First-principles data

We ran HSE06 on near-interface Al_Si in SiO₂/4H-SiC (polar faces) (SiC side of interface 2 between C-face 4H-SiC(000-1) and SiO₂, depth 1.4 Å, site with bonds to 4 C) (remark: one site in one model; one charge is only metastable; includes a wider rearrangement of the stack; this method missed its lab check) and found that its thermodynamic transition level ε(+1/0) relative to the 4H-SiC valence band maximum is -0.88 eV, its E_CBM − ε(+1/0) in 4H-SiC is 4.01 eV, its +1/0 trap level above the valence band edge of amorphous SiO₂ is 1.49 eV and its E_CBM(a-SiO₂) − ε(+1/0) is 5.98 eV.